According to DFT-LDA, Nb6RhAu [#200] (remark: doubtful: it includes the strain energy of another functional's geometry) has an energy relative to the composition-weighted average of Nb3Rh and Nb3Au in their Pm-3n forms of -2.486 meV/atom.